DFT results

Formula & Space group & System & Theory & Result \\
\hline
Bi$_{16}$Ti$_{15}$WO$_{56}$ & No. 2 & - & r2SCAN & formation energy -2.35 eV/atom \\
BeSnP2 & I-42d & - & HSE06 & calculated smallest direct band-gap energy E$_g$,dir 1.76 eV; calculated electronic band gap E$_g$ with SOC included 1.61 eV \\
MnGa$_2$ & No. 123 & - & r2SCAN+rVV10 & magnetic moment per atom 0.00 Bohr magnetons per atom \\
TiTaC$_2$ & No. 166 & - & r2SCAN+rVV10 & rigidity modulus 227 GPa; Young's modulus E 544 GPa \\
Ag$_8$OsV$_7$F$_{48}$ & No. 148 & - & r2SCAN & density ρ 4.29 g/cm3; E$_{hull}$ (compound itself excluded from the hull) 0 meV per atom; energy of cohesion 4.13 eV/atom \\
Pd4Si & Cmmm & - & r2SCAN & ΔE_H* (r2SCAN) -0.45 eV \\
LiAg$_7$Cd$_4$Si$_4$Te$_8$Se$_8$ & No. 1 & - & r2SCAN+rVV10 & density ρ 5.57 g/cm3; E$_{hull}$ (compound itself excluded from the hull) 57 meV per atom; energy of cohesion 3.16 eV/atom \\
AgHg2BS4 & Pmn21 & As on S's site & the study of a defect (r2SCAN, against HSE06's band edges) & defect formation energy E$_f$ (E$_F$ at midgap, most favorable chemical potentials) 0.99 eV; ΔH$_f$ of the defect at E$_F$ = E$_{VBM}$ + E$_g$/2 on its energetically preferred site, in its most favorable growth limit 0.99 eV \\